Calculated properties

Task: estimate the r²SCAN+D3(BJ) result for a neutral Hf monovacancy (site 2 of 3) in Hf₅YN₆ (C2/m) (36-atom cell, from the pure elements) (remark: doubtful: it includes the strain energy of another functional's geometry).
Answer: defect formation energy 1.80 eV

Q: What does DFT-HSE06 give for a neutral C vacancy (3-fold site) in CaC4O4 (I41/amd) (36-atom cell, from the pure elements)?
A: The defect formation energy is 1.46 eV.

Q: What does DFT-PBEsol give for a neutral Mn-on-Au antisite (site 2 of 3) in MnAu7 (I4/mmm) (32-atom cell, Au-rich)?
A: The defect formation energy is -0.03 eV.

Task: estimate the DFT-HSE06 result for a neutral Ti vacancy (site 2 of 2) in Ti4ZnInO2 (P-6m2) (32-atom cell, from the pure elements) (remark: doubtful: it includes the strain energy of another functional's geometry).
Answer: defect formation energy 1.03 eV

Task: estimate the rev-vdW-DF2 result for a neutral S vacancy (site 1 of 2) in NbMo3S2Se6 (P3m1) (36-atom cell, from the pure elements).
Answer: defect formation energy 3.49 eV

Q: What does DFT-PBEsol give for a neutral Sc-on-Ga antisite defect (10-fold site) in Ga₇Pt₂Sc (I4/mmm) (30-atom cell, from the pure elements)?
A: The defect formation energy is -1.08 eV.

Q: What does DFT-r2SCAN give for a neutral O monovacancy (site 2 of 2) in ordered Sr₀.₅Ca₀.₅CrO₄ (I4̄m2) (36-atom cell, from the pure elements)?
A: The defect formation energy is 3.95 eV.

Task: estimate the DFT-PBEsol result for a neutral interstitial O atom in Au₃Ba₂Si (Pmm2) (24-atom cell, from the pure elements).
Answer: defect formation energy -4.18 eV

Task: estimate the DFT-r2SCAN result for a neutral Hf monovacancy in InZrHf₂C (P4/mmm) (30-atom cell, from the pure elements).
Answer: defect formation energy 1.68 eV

Q: What does DFT (LDA) give for a neutral Zn vacancy (next to 2 Ni and 9 Zn) in NiZn6 (Cmcm) (28-atom cell, Ni-rich) (remark: doubtful: it includes the strain energy of another functional's geometry)?
A: The defect formation energy is 1.09 eV.

Q: What does DFT-r2SCAN give for a neutral Zn monovacancy (next to 1 Se and 3 Te) in ordered ZnS₀.₂Se₀.₄Te₀.₄ (Cm) (30-atom cell, from the pure elements)?
A: The defect formation energy is 2.76 eV.

Task: estimate the DFT-PBEsol result for a neutral vanadium-on-S antisite defect (4-fold site) in V₄PS₈ (F4̄3m) (26-atom cell, from the pure elements).
Answer: defect formation energy 2.03 eV

Q: What does DFT (LDA) give for a neutral Bi monovacancy (site 2 of 3) in Bi₈Zn₃La₄ (Fmm2) (30-atom cell, from the pure elements) (remark: doubtful: it includes the strain energy of another functional's geometry)?
A: The defect formation energy is 1.62 eV.

Q: What does DFT-PBEsol give for a neutral Mn-on-Ga antisite in MnCoGa2 (I4/mmm) (32-atom cell, from the pure elements)?
A: The defect formation energy is 0.40 eV.

Task: estimate the PET-OMat-S (machine-learned potential) result for a neutral Si-on-In antisite defect in InCr₆Si (Pm3̄) (32-atom cell, from the pure elements).
Answer: defect formation energy -3.10 eV

Task: estimate the PET-OMat-S (machine-learned potential) result for a neutral Co monovacancy in CoRhP (P4/nmm) (24-atom cell, from the pure elements).
Answer: defect formation energy 0.84 eV

Task: estimate the DFT-HSE06 result for a neutral In interstitial in In₃La₉O₂ (P3̄m1) (28-atom cell, from the pure elements) (remark: doubtful: it includes the strain energy of another functional's geometry).
Answer: defect formation energy 1.99 eV

Task: estimate the SCAN+rVV10 result for a neutral Sb interstitial in ordered Ga₀.₇₅Al₀.₂₅As₀.₅Sb₀.₅ (Pm) (32-atom cell, from the pure elements) (remark: doubtful: it includes the strain energy of another functional's geometry).
Answer: defect formation energy 2.83 eV

Task: estimate the DFT-r2SCAN result for a neutral W vacancy (site 1 of 2) in TiTa3W2N6 (P3m1) (48-atom cell, from the pure elements).
Answer: defect formation energy -1.99 eV

Task: estimate the SG4 result for a neutral In-on-Al antisite defect in ordered In₀.₅GaAl₀.₅S₃ (C2/c) (40-atom cell, from the pure elements) (remark: doubtful: it includes the strain energy of another functional's geometry).
Answer: defect formation energy 1.11 eV

Task: estimate the MACE-MPA-0 (machine-learned potential) result for a neutral interstitial N atom in Cu₈Pt (I4/mmm) (27-atom cell, from the pure elements).
Answer: defect formation energy 2.02 eV

Q: What does optB86b-vdW give for a neutral Zn-on-Cd antisite in MgCdZn2O4 (I-4) (32-atom cell, from the pure elements) (remark: doubtful: it includes the strain energy of another functional's geometry)?
A: The defect formation energy is -0.96 eV.

Q: What does DFT-PBEsol give for a neutral Se monovacancy (6-fold site) in YLa₆Se₈ (I4/mmm) (30-atom cell, from the pure elements)?
A: The defect formation energy is 4.64 eV.

Q: What does PET-OMat-S (machine-learned potential) give for a neutral Ge monovacancy in InSbGeTe₄ (R3m) (28-atom cell, from the pure elements) (remark: doubtful: it includes the strain energy of another functional's geometry)?
A: The defect formation energy is 0.62 eV.